Computed values

4H-SiC (space group P63mc), started as P63mc; DFT (PBE); energy relative to the R3m structure: -0.13 meV/atom